CuRh2O6 (P42/mnm) by r2SCAN+U -> closest Rh–O contact distance 1.92 Å, closest Cu–O contact distance 1.95 Å
LaNi4Sn6 (Fmm2) by r²SCAN -> closest Ni–Sn contact distance 2.48 Å, closest La–Sn contact distance 3.32 Å
Tutton salt K2Zn(SeO4)2·6H2O by r²SCAN -> closest H–O contact distance 0.98 Å, closest Se–O contact distance 1.64 Å, closest Zn–O contact distance 2.02 Å, closest K–O contact distance 2.74 Å
C20H20N10NiO2S4 (P-1, No. 2) by r2SCAN+rVV10 -> closest N–H contact distance 1.01 Å, closest C–H contact distance 1.08 Å, closest C–O contact distance 1.23 Å, closest C–N contact distance 1.27 Å, shortest C–C distance 1.38 Å, closest C–S contact distance 1.73 Å
SnMn2S4 (P2/m, No. 10) by r²SCAN -> closest Mn–S contact distance 2.42 Å, closest Sn–S contact distance 2.70 Å
CoMg13 (C2/m, No. 12) by r²SCAN -> closest Mg–Co contact distance 2.81 Å, shortest Mg–Mg distance 2.92 Å
NiAlAtO6 (P42nm) by r2SCAN+U -> closest Al–O contact distance 1.89 Å, closest At–O contact distance 2.01 Å, closest Ni–O contact distance 2.01 Å
Ga2CuCaBa2F14 (C2/c, No. 15) by r²SCAN -> closest Ga–F contact distance 1.86 Å, closest Cu–F contact distance 1.87 Å, closest Ca–F contact distance 2.26 Å, closest Ba–F contact distance 2.68 Å
KLi2ScI6 (R3) by r2SCAN+rVV10 -> closest Sc–I contact distance 2.89 Å, closest Li–I contact distance 2.90 Å, closest K–I contact distance 3.33 Å
AlIr4Mn3 (Pmmm, No. 47) by r²SCAN -> closest Ir–Al contact distance 2.57 Å, closest Mn–Ir contact distance 2.61 Å
Y3Ga3Ge (Imm2) by r²SCAN -> closest Ga–Ge contact distance 2.43 Å, shortest Ga–Ga distance 2.47 Å, closest Y–Ga contact distance 3.00 Å, closest Y–Ge contact distance 3.03 Å
Sn2AlSc6 (P-62m, No. 189) by r²SCAN -> closest Sc–Al contact distance 2.80 Å, closest Sc–Sn contact distance 2.95 Å